Computed values

At the r2SCAN level, the (010) facet of TaNbMoP3 (Cm, no. 8) (8.2 Å film) shows an E_surf of 2.56 J/m2.
According to PBEsol, Y3Cu (P4/mmm, no. 123) has a density of states N(E) averaged over approximately EF ± 0.4 eV of 1.297 states/eV per atom.
At the PBEsol level, the (11-20) facet of HfMoN2 (P-6m2, no. 187) (7.3 Å film) shows an E_surf of 2.43 J/m2.
At the TM level, a Se dopant on a P site (Se_P) in W3P (I-42m, no. 121) (12.5% Se) shows a density of states N(E) averaged over approximately EF ± 0.4 eV of 0.614 states/eV per atom.
According to PBEsol, the (010) facet of ordered W0.5Mo0.5Si0.5Ge1.5 (Cm, no. 8) (6.5 Å film) has a work function Φ of 4.83 eV.
At the LDA (VWN) level, Mo9NiSi6 (C2, no. 5) shows a density of states N(E) averaged over approximately EF ± 0.4 eV of 0.629 states/eV per atom.
At the SCAN level, WAl4 (Cm, no. 8) shows a density of states N(E) averaged over approximately EF ± 0.4 eV of 0.314 states/eV per atom.
At the HSE06+D3(BJ) level, CuH6N2Br (C2/c, no. 15) shows a calculated largest energy gap near the Fermi level of 3.573 eV and a calculated energy gap between occupied and unoccupied states of 3.573 eV.
At the r2SCAN level, a neutral vacant vanadium site (Va_V) (site 3 of 4) in Ta3V8Au (P3m1, no. 156) (36-atom cell) shows a density of states N(E) averaged over approximately EF ± 0.4 eV of 1.016 states/eV per atom.
At the rVV10 level, Si substituting for Se (site 2 of 4) in 4Hc-TaSe2 (P63mc) (12.5% Si) shows a density of states N(E) averaged over approximately EF ± 0.4 eV of 0.640 states/eV per atom.
At the r2SCAN level, the (100) facet of Rh2ZnIn2 (P4/mbm, no. 127) (9.8 Å film) shows an E_surf of 1.76 J/m2.
According to HLE16, a Mn dopant on a Si site (Mn_Si) in wurtzite-derived zinc silicon nitride (1 in 8) has a net μ_spin per cell of 3 μ_B and a max. atomic spin moment ms of 3.382 μ_B.
According to HSE12s, an Au dopant on a Rh site (Au_Rh) in CeRhIn5 (P4/mmm, no. 123) (1 in 4) has a density of states N(E) averaged over approximately EF ± 0.4 eV of 0.329 states/eV per atom, a spin polarisation near the Fermi level of -1.27 %, a net μ_spin per cell of 3.99 μ_B and a max. atomic spin moment ms of 1.001 μ_B.
At the HSE06 level, the (11-20) facet of BaCuBi (P-6m2, no. 187) (6.9 Å film) shows an electron affinity of 3.05 eV.
At the PBEsol+D3(BJ) level, a Ge dopant on a Bi site (Ge_Bi) (site 1 of 2) in BiAs2S4 (P1, no. 1) (1 in 4) (remark: doubtful: it includes the strain energy of another functional's geometry) shows a substitution energy of 0.73 eV.
According to SCAN+rVV10, the neutral H interstitial (H_i) in LiSrCrF6 (P312, no. 149) (27-atom cell, from the pure elements) (remark: doubtful: it includes the strain energy of another functional's geometry) has a defect formation enthalpy ΔHf of 2.44 eV.
According to PET-OMAD-S (machine-learned potential), Ag3TeSe3Cl (R3m, no. 160) has a volume per atom of 27.0 Å^3/atom.
According to r2SCAN, aluminum telluride (Al2Te3) (Cc, no. 9) has a unit cell dimension a of 7.318 Å, a unit-cell parameter b of 12.88 Å and a lattice parameter c of 7.282 Å.
According to r2SCAN, the (101) surface of Ti2WGe2 (P4/mbm) (12.3 Å film) has a work function Φ of 4.02 eV.
According to r²SCAN+D3(BJ), a Se dopant on a Te site (Se_Te) (6-fold site) in rhombohedral bismuth telluride (R-3m, no. 166) (1 in 21) has a unit cell dimension a of 4.380 Å, a lattice parameter c of 31.32 Å, an average bond length at the dopant site (6 nearest neighbors) of 3.158 Å and a per-atom volume change ΔV/V0 of -0.838 %.
At the PBEsol level, ZrTa2WC4 (I-4m2, no. 119) shows a bulk modulus B0 of 327 GPa.
According to SG4, Al substituting for W (next to 6 Se) in NbW3S2Se6 (Imm2) (1 in 6) (remark: doubtful: it includes the strain energy of another functional's geometry) has a substitution energy of 2.78 eV.
According to HSE06, spinel Rb2HgC4N4 has a unit cell dimension a of 9.414 Å and a lattice parameter c of 13.31 Å.
At the PET-OMat-S (machine-learned potential) level, an As dopant on a Ge site (As_Ge) (next to 1 Si and 3 Sn) in Sn7Ge2Si5 (R3m, no. 160) (1 in 6) shows a substitution energy of 0.07 eV.